[PBEsol] tetragonal Ga₅P₄Sb (I4̄m2, tetragonal), constrained to the In₅P₄Sb lattice: lowest optical phonon at the zone centre (negative if imaginary) = 53.54 cm⁻¹
[HISS] rock-salt GaTe, applied [001]–[110] shear of +2.25%: lowest optical phonon at the zone centre (negative if imaginary) = 55.22 cm⁻¹
[SevenNet-l3i5 (machine-learned potential)] rhombohedral InCu₂N (R3̄m, rhombohedral): lowest optical phonon at the zone centre (negative if imaginary) = 70.74 cm⁻¹
[r2SCAN] orthorhombic Ta₂O₅ (Cmmm, orthorhombic), (010)-plane biaxial strain: +2.4%, cell clamped out of plane: lowest optical phonon at the zone centre (negative if imaginary) = -243.7 cm⁻¹, mean electronic relative permittivity = 5.033, long-wavelength refractive index (mean over directions) = 2.243 [lab value: unstrained Ta2O5 (phase not stated): electronic permittivity 4.84 (from refractive index squared), refractive index 2.24 (single crystal, at 514.5 nm)]